First-principles data

film of cubic RuSi(110) on cubic InSb(110)
functional: r²SCAN+rVV10 with HSE06 band edges
valence offset (film less substrate): 0.316 eV
conduction offset (film less substrate): 0.924 eV